Calculations on monoclinic Tl3AsSe2S (Cm, monoclinic) with DFT (PBE) yield a direction-averaged hole mass m_h (harmonic mean) of 0.461 m_e, a max. Γ phonon freq. (computed cell) of 325.9 1/cm and a formation energy referenced to the R3m phases of Tl3AsS3 and Tl3AsSe3 of 0.458 meV/atom.

Calculations on Cd2HfZrO6 (R3) with DFT (PBE) yield a direction-averaged hole mass m_h (harmonic mean) of 1.550 m_e, a G_Hill of 39.53 GPa, a Young's modulus E in the Hill approximation of 108.1 GPa, a max. Γ phonon freq. (computed cell) of 668.8 1/cm, a formation energy referenced to the R32 phases of CdZrO3 and CdHfO3 of -0.133 meV/atom and a Poisson's ratio (Hill) of 0.367.

Calculations on a two-dimensional crystal of 1T-hafnium disulphide (P-3m1, trigonal) (layer number N = 1) with PBE+D3(BJ) yield a direction-averaged hole mass m_h (harmonic mean) of 0.254 m_e.

With rVV10, we obtain for trigonal ScSnGeSbSe2S3 (P3m1, trigonal) a direction-averaged hole mass m_h (harmonic mean) of 0.449 m_e and a formation energy referenced to the P3m1 phases of ScSnGeSbSe5 and ScSnGeSbS5 of -11.18 meV/atom.

Calculations on ZB indium(III) phosphide with GLLB-SC yield a direction-averaged hole mass m_h (harmonic mean) of 0.181 m_e. As measured, it has a hole mass of 0.56 m_e (300 K).

Calculations on Sc2TaNbO8 (Cm) with DFT (PBE) (remark: doubtful) yield a direction-averaged hole mass m_h (harmonic mean) of 1.599 m_e.

Calculations on a two-dimensional crystal of monoclinic Sn2BiSb3Te8 (Cm, monoclinic) (2 layers thick) with rev-vdW-DF2 yield a direction-averaged hole mass m_h (harmonic mean) of 0.367 m_e.

With r2SCAN meta-GGA, we obtain for orthorhombic InGaP2 (Amm2, orthorhombic) a direction-averaged hole mass m_h (harmonic mean) of 0.209 m_e.

Calculations on monoclinic YScTa2O8 (P2, monoclinic) with DFT (PBEsol) (remark: doubtful) yield a direction-averaged hole mass m_h (harmonic mean) of 2.861 m_e.

With r²SCAN+D3(BJ), we obtain for 2H-tin(IV) sulfide a direction-averaged hole mass m_h (harmonic mean) of 0.834 m_e.

With DFT-LDA, we obtain for monoclinic ZrGe2Si3N8 (Pm, monoclinic) a direction-averaged hole mass m_h (harmonic mean) of 1.204 m_e and a formation energy referenced to the Pm phases of Ge3Si3N8 and Zr3Si3N8 of 32.25 meV/atom.

Calculations on a sheet of Ga2TeSe (P63mc) (3 layers) with GLLB-SC yield a direction-averaged hole mass m_h (harmonic mean) of 0.220 m_e.

With AM05, we obtain for trigonal Si3GeO8 (P3, trigonal) a direction-averaged hole mass m_h (harmonic mean) of 1.935 m_e.

With optB88-vdW, we obtain for a two-dimensional crystal of trigonal PtS2 (platinum(IV) sulfide) (P-3m1, trigonal) (2 layers thick) a direction-averaged hole mass m_h (harmonic mean) of 0.500 m_e.

Calculations on monoclinic Zr2TiSi3O12 (P2, monoclinic) with r2SCAN meta-GGA (remark: doubtful) yield a direction-averaged hole mass m_h (harmonic mean) of 2.268 m_e.

Calculations on a two-dimensional crystal of triclinic MnS2 (manganese disulfide) (P-1, triclinic) (layer number N = 1) with r²SCAN+D3(BJ) yield a direction-averaged hole mass m_h (harmonic mean) of 1.704 m_e.

With r²SCAN+D3(BJ), we obtain for Sn3S2Se4 (C2/m) (remark: doubtful) a direction-averaged hole mass m_h (harmonic mean) of 0.475 m_e.

With PBE+U, we obtain for tetragonal BaSrCu4O4 (I-4m2, tetragonal) a direction-averaged hole mass m_h (harmonic mean) of 2.815 m_e.

Calculations on Zr2GeSi3O12 (P2) with r2SCAN meta-GGA yield a direction-averaged hole mass m_h (harmonic mean) of 2.718 m_e and a max. Γ phonon freq. (computed cell) of 1122 1/cm.

With PBE+D3(BJ), we obtain for rhombohedral Sc4SbAs3Se8Te4 (R3m, rhombohedral) a direction-averaged hole mass m_h (harmonic mean) of 0.158 m_e and a formation energy referenced to the R3m phases of ScSbSe2Te and ScAsSe2Te of 1.547 meV/atom.

Calculations on monoclinic SnGe2SiO8 (P2, monoclinic) with DFT (PBE) (remark: doubtful) yield a direction-averaged hole mass m_h (harmonic mean) of 2.071 m_e.

With PBE+D3(BJ), we obtain for a sheet of WMoS2Se2 (Cm) (1 layer) a direction-averaged hole mass m_h (harmonic mean) of 0.545 m_e.

Calculations on trigonal MoSeTe (P-3m1, trigonal) with RPBE yield a direction-averaged hole mass m_h (harmonic mean) of 1.001 m_e.

With GLLB-SC, we obtain for a sheet of SnO2 (P63mc) (1 layer) a direction-averaged hole mass m_h (harmonic mean) of 4.075 m_e.

Calculations on ScIn3Al2N6 (Cm) with r2SCAN meta-GGA (remark: doubtful) yield a direction-averaged hole mass m_h (harmonic mean) of 1.132 m_e.

With DFT (PBE), we obtain for monoclinic Tl3AsSeS2 (Cm, monoclinic) a direction-averaged hole mass m_h (harmonic mean) of 0.695 m_e.

Calculations on a two-dimensional crystal of rhombohedral BiSbSeTe2 (R3m, rhombohedral) (layer number N = 1) with DFT-LDA yield a direction-averaged hole mass m_h (harmonic mean) of 0.262 m_e.

With DFT (PBEsol), we obtain for Zn2SeTe (P2) a direction-averaged hole mass m_h (harmonic mean) of 0.114 m_e, a G_Hill of 30.44 GPa, a Young's modulus E in the Hill approximation of 78.51 GPa, a Poisson's ratio (Hill) of 0.290, a longitudinal wave velocity of the polycrystalline aggregate of 4.070 km/s and a transverse wave speed c_T in a polycrystalline solid of 2.215 km/s.

Calculations on monoclinic Hf2PbSi3N8 (C2, monoclinic) with DFT (PBEsol) (remark: doubtful) yield a direction-averaged hole mass m_h (harmonic mean) of 1.950 m_e.

Calculations on Ga4AlAs5 (Cm) with DFT (PBE) yield a direction-averaged hole mass m_h (harmonic mean) of 0.076 m_e.

Calculations on monoclinic LaAlTa2O8 (Cm, monoclinic) with mBJ (remark: doubtful) yield a direction-averaged hole mass m_h (harmonic mean) of 3.640 m_e.

With DFT (PBE), we obtain for a two-dimensional crystal of rhombohedral B2CSe (R3m, rhombohedral) (2 layers thick) a direction-averaged hole mass m_h (harmonic mean) of 0.252 m_e.